First-principles data

freestanding (001)-oriented monoclinic HfO2 (P21/c) thin film with a thickness of 6 cation layers, each face with 2 extra O in peroxide form per 26 Å² surface cell
functional: one-shot HSE06 on r²SCAN+rVV10 orbitals and geometries
remark: not checked against measurements; the k-mesh can miss a band edge
mean ionization potential (IP) of the top and bottom surfaces: 8.57 eV
electron affinity χ (two-surface average): 3.68 eV
theoretical band-gap energy (counting any surface states): 4.89 eV